Computed values

Within DFT (r2SCAN), Li2O in Pnma (+3% biaxial strain in the (100) plane, other dimensions held) is found to have a mean electron effective mass of 0.80 m_e.
Within DFT-PBEsol, germanium disulfide in I$\bar{4}$2d (under biaxial strain of -1% in the (100) plane) is found to have a mean electron effective mass of 0.78 m_e.
C$_{16}$H$_6$Cl$_2$N$_4$ in P2$_1$/c (3 GPa) was studied in rVV10, where its mean electron effective mass equals 1.71 m_e.
Within DFT-PBEsol, manganese sulfate in Cmcm ([010]–[100] shear strain: +1.5%) is found to have a mean electron effective mass of 1.73 m_e.
Within rev-vdW-DF2, YAgSTe in R$\bar{3}$m (using the YAuSTe cell parameters) is found to have a mean electron effective mass of 0.71 m_e.
In experiments on unstrained Ge (Fd-3m), the electron mass is 1.64 m_e (heavy electrons (larger of two masses)). ST12 germanium (under biaxial strain of +1% in the (001) plane) was studied in r2SCAN+rVV10, where its mean electron effective mass equals 0.09 m_e.
Cs$_3$NbO$_4$ in Imm2 was studied in mBJ, where its mean electron effective mass equals 0.66 m_e.
Within GLLB-SC, In$_2$CS in I$\bar{4}$2d (under uniaxial strain of +4.5% in the [110] direction) is found to have a mean electron effective mass of 0.09 m_e.
GeH$_3$BCl$_5$PSi in P2$_1$/m (1 GPa) was studied in rVV10, where its mean electron effective mass equals 1.81 m_e.
Within vdW-DF2, Ba$_2$Al$_2$O$_5$ in P4/mmm (5 GPa) is found to have a mean electron effective mass of 0.42 m_e.
magnesium aluminate in R3m (under uniaxial strain of -1.2% in the [11$\bar{2}$0] direction) was studied in DFT (r2SCAN), where its mean electron effective mass equals 0.43 m_e.
Within TASK, Rb2CuCl3 in I4/mmm is found to have a mean electron effective mass of 0.60 m_e.